DFT results

DFT-r2SCAN run on reduced-density amorphous InGaZnO4 (ρ = 5.53 g cm⁻³), Ga atom (neighbours O at 1.84, 1.84, 1.89, 1.98 and 2.15 Å; nearest metal Zn at 3.03 Å; 2.56 Å from the defect) at interstitial H (charge +1; as a hydroxyl; nearest metals Zn at 2.4 Å, Ga at 2.6 Å, Ga at 2.6 Å, In at 3.1 Å and Zn at 3.2 Å) (remark: such values missed their lab check; a learned potential made the glass) finished: C_Q(⁷¹Ga) = -21.1 MHz, quadrupole asymmetry parameter η = 0.89
LAK on r2SCAN geometries run on a-InGaZnO (In:Ga:Zn = 2:1:1), Ga atom (bonded to 5 O at 1.90 to 2.02 Å), defect-free, quenched sample 4 (remark: such values missed their lab check; a learned potential made the glass) finished: C_Q(⁷¹Ga) = 11.7 MHz
HSE06 on r2SCAN geometries run on amorphous-phase Ga2O3, Ga atom (bonded to 5 O at 1.87 to 1.96 Å) (the higher in coupling of 2 such), defect-free, quenched sample 3 (remark: such values missed their lab check; a learned potential made the glass) finished: C_Q(⁷¹Ga) = 15.4 MHz
DFT-r2SCAN run on a-InGaZnO (In:Ga:Zn = 1:1:2), Ga atom (bonded to 6 O; to 5 O without the defect; 3.96 Å from the defect) at interstitial H (charge -1; as H on metal; nearest metals Zn at 1.7 Å, Zn at 1.7 Å, Ga at 2.5 Å, Zn at 3.0 Å and Ga at 3.2 Å) (remark: such values missed their lab check; a learned potential made the glass; usually not the lowest form at this charge) finished: C_Q(⁷¹Ga) = 10.7 MHz, quadrupole asymmetry parameter η = 0.09
HSE06 on r2SCAN geometries run on a-InGaZnO (In:Ga:Zn = 1:3:6), Ga atom (bonded to 4 O; 3.65 Å from the defect) at an O vacancy (charge +2; the missing O was bonded to 1 Ga and 3 Zn; nearest metals Zn at 2.2 Å, Ga at 2.5 Å, Zn at 2.6 Å, Zn at 2.7 Å and Zn at 3.4 Å) (remark: such values missed their lab check; a learned potential made the glass) finished: C_Q(⁷¹Ga) = -18.4 MHz
HSE06 on r2SCAN geometries run on a-InGaZnO (In:Ga:Zn = 1:3:2), Ga atom (bonded to 4 O; 3.49 Å from the defect) at an O vacancy holding two H (charge +2; as one H on metal and a hydroxyl; the missing O was bonded to 1 In, 1 Ga and 2 Zn; nearest metals Ga at 1.7 Å, Zn at 2.1 Å, Zn at 2.3 Å, In at 2.8 Å and Ga at 3.5 Å) (remark: such values missed their lab check; a learned potential made the glass; the sign means little, as η is near 1) finished: C_Q(⁷¹Ga) = -14.0 MHz
r2SCAN with semicore states run on a-InGaZnO (In:Ga:Zn = 1:1:4), Ga atom (bonded to 4 O at 1.84 to 1.87 Å), defect-free, quenched sample 4 (remark: such values missed their lab check; a learned potential made the glass) finished: C_Q(⁷¹Ga) = 8.8 MHz
LAK on r2SCAN geometries run on a-InGaO (In:Ga = 1:2), Ga atom (neighbours O at 1.85, 1.89, 2.04 and 2.08 Å; H at 1.63 Å; nearest metal Ga at 3.00 Å; 1.63 Å from the defect) at an O vacancy holding one H (charge -1; as H on metal; the missing O was bonded to 2 In and 2 Ga; nearest metals Ga at 1.9 Å, Ga at 2.4 Å, In at 2.5 Å, In at 2.6 Å and In at 2.7 Å) (remark: such values missed their lab check; a learned potential made the glass; metals trap two of the electrons, and in HSE06 such forms are almost never as stable as charge +1) finished: C_Q(⁷¹Ga) = -20.6 MHz, quadrupole asymmetry parameter η = 0.45
LAK on r2SCAN geometries run on a-InGaO (In:Ga = 2:1), Ga atom (bonded to 4 O; 3.23 Å from the defect) at an O vacancy holding one H (charge -1; as H on metal; the missing O was bonded to 2 In and 1 Ga; nearest metals In at 1.4 Å, In at 1.9 Å, Ga at 2.2 Å, In at 3.4 Å and In at 3.4 Å) (remark: such values missed their lab check; a learned potential made the glass; metals trap two of the electrons, and in HSE06 such forms are almost never as stable as charge +1) finished: C_Q(⁷¹Ga) = 22.3 MHz
DFT-r2SCAN run on a-InGaZnO (In:Ga:Zn = 2:1:2), Ga atom (bonded to 5 O; 3.64 Å from the defect) at an O vacancy (charge 0; the missing O was bonded to 1 In, 1 Ga and 2 Zn; nearest metals Zn at 1.6 Å, Ga at 1.8 Å, Zn at 1.8 Å, In at 2.9 Å and Zn at 3.4 Å) (remark: such values missed their lab check; a learned potential made the glass) finished: C_Q(⁷¹Ga) = 9.7 MHz, quadrupole asymmetry parameter η = 0.82
r2SCAN with semicore states run on a-InGaZnO (In:Ga:Zn = 2:2:1), Ga atom (bonded to 5 O at 1.88 to 2.09 Å), defect-free, quenched sample 2 (remark: such values missed their lab check; a learned potential made the glass) finished: C_Q(⁷¹Ga) = -13.1 MHz
HSE06 on r2SCAN geometries run on a-InGaZnO (In:Ga:Zn = 1:2:1), Ga atom (bonded to 4 O at 1.85 to 1.91 Å), defect-free, quenched sample 3 (remark: such values missed their lab check; a learned potential made the glass) finished: C_Q(⁷¹Ga) = 19.6 MHz
LAK on r2SCAN geometries run on a-InGaO (In:Ga = 1:1), Ga atom (bonded to 4 O; 2.54 Å from the defect) at an O vacancy holding one H (charge -1; as H on metal; the missing O was bonded to 1 In and 2 Ga; nearest metals In at 1.5 Å, Ga at 1.7 Å, Ga at 2.7 Å, Ga at 3.5 Å and In at 3.7 Å) (remark: such values missed their lab check; a learned potential made the glass; metals trap two of the electrons, and in HSE06 such forms are almost never as stable as charge +1) finished: C_Q(⁷¹Ga) = 22.2 MHz
HSE06 on r2SCAN geometries run on amorphous In-Ga oxide (In:Ga = 1:5), Ga atom (bonded to 6 O; 2.89 Å from the defect) at interstitial H (charge +1; as a hydroxyl; nearest metals Ga at 2.3 Å, Ga at 2.6 Å, Ga at 2.6 Å, Ga at 2.7 Å and Ga at 2.9 Å) (remark: such values missed their lab check; a learned potential made the glass) finished: C_Q(⁷¹Ga) = -8.6 MHz
LAK on r2SCAN geometries run on amorphous In-Ga-Zn oxide (In:Ga:Zn = 1:4:1), Ga atom (bonded to 4 O at 1.82 to 1.95 Å), defect-free, quenched sample 1 (remark: such values missed their lab check; a learned potential made the glass) finished: C_Q(⁷¹Ga) = 14.3 MHz
LAK on r2SCAN geometries run on a-InGaZnO (In:Ga:Zn = 4:2:3), Ga atom (bonded to 4 O; 3.88 Å from the defect) at interstitial H (charge +1; as a hydroxyl; nearest metals Zn at 2.3 Å, Zn at 2.4 Å, Zn at 2.8 Å, In at 2.9 Å and Zn at 2.9 Å) (remark: such values missed their lab check; a learned potential made the glass; the sign means little, as η is near 1) finished: C_Q(⁷¹Ga) = 10.3 MHz